An ordered monolayer of the thiol C4H10S (R-SH → RS* + ½ H2, R = butyl) on pristine (111) facet of Cu was studied in BEEF-vdW on rev-vdW-DF2 geometries (remark: not checked against measurements; without the metal adatoms that real thiolates bind; a small difference, which magnifies errors), where its reaction energy per additional molecule as coverage goes from 3.64 to 4.55 nm⁻² (negative if favourable) equals -1.0 eV and its reaction energy per additional molecule as coverage goes from 4.55 to 5.21 nm⁻² (negative if favourable) equals -0.4 eV.